With r2SCAN+rVV10, we obtain for Ba6As2I3Cl (C2/m) an intraband plasma frequency of 2.91 eV, an rms electron group velocity at EF of 5.75 ×10⁵ m/s, a product of electrical resistivity ρ and carrier mean free path λ of 34.0 ×10⁻¹⁶ Ω m², a minimum plasma frequency of 2.78 eV, a largest intraband plasma frequency of 2.99 eV and a figure of merit ρλ along the optimal transport axis of 32.7 ×10⁻¹⁶ Ω m².
With r2SCAN+rVV10, we obtain for Ag3Te2 (P4mm, no. 99) an intraband plasma frequency of 3.42 eV, an rms electron group velocity at EF of 5.11 ×10⁵ m/s, a product of electrical resistivity ρ and carrier mean free path λ of 23.0 ×10⁻¹⁶ Ω m², a minimum plasma frequency of 2.81 eV, a largest intraband plasma frequency of 3.69 eV and a figure of merit ρλ along the optimal transport axis of 20.8 ×10⁻¹⁶ Ω m².
Calculations on Ba2Al2Sn5 (P4/mmm) with r2SCAN yield an intraband plasma frequency of 5.00 eV, an rms electron group velocity at EF of 7.71 ×10⁵ m/s, a product of electrical resistivity ρ and carrier mean free path λ of 16.7 ×10⁻¹⁶ Ω m², a minimum plasma frequency of 3.58 eV, a largest intraband plasma frequency of 5.57 eV and a figure of merit ρλ along the optimal transport axis of 14.2 ×10⁻¹⁶ Ω m².
With r2SCAN, we obtain for PtPdMg4La2 (Amm2, no. 38) an intraband plasma frequency of 3.11 eV, an rms electron group velocity at EF of 4.00 ×10⁵ m/s, a product of electrical resistivity ρ and carrier mean free path λ of 22.4 ×10⁻¹⁶ Ω m², a minimum plasma frequency of 2.00 eV, a largest intraband plasma frequency of 4.09 eV and a figure of merit ρλ along the optimal transport axis of 14.2 ×10⁻¹⁶ Ω m².